First-principles data

formula  symmetry  case  method  result
TaW2MoSi8  P2/m  neutral B interstitial, 24-atom cell  PBE  density of states within about 0.4 eV of the Fermi level 0.198 states/eV per atom
trigonal Ta₆CN₂  P312  -  PBEsol  density of states within about 0.4 eV of the Fermi level 0.306 states/eV per atom; shear modulus (Hill average) 160.7 GPa; Young's modulus (Hill average) 408.8 GPa; highest zone-centre vibration of the computed cell 699.5 cm⁻¹; energy of mixing from Ta2N and Ta2C in the P-31m structure -28.10 meV/atom; Poisson's ratio (Hill average) 0.272
tetragonal LiSr₄Mg  I422  Zn substitutional on Li (Zn_Li), 1 in 4  PBEsol  density of states within about 0.4 eV of the Fermi level 1.127 states/eV per atom
hexagonal TaNb₅C₆  P6̄  -  PBEsol  density of states within about 0.4 eV of the Fermi level 0.553 states/eV per atom